When ordered Hf0.25Zr0.75O2 (space group P-4m2, #115) is calculated with HSE06 hybrid DFT, the calculated widest gap near the Fermi level is 5.763 eV and the calculated gap between filled and empty levels is 5.763 eV.